Calculated properties

According to PBEsol, HfCoNiIn [#216] has a V/N of 14.7 Å³ per atom.
At the PET-OMat-S (machine-learned potential) level, Ti2TaCo3 [#74] shows a V/N of 13.4 Å³ per atom.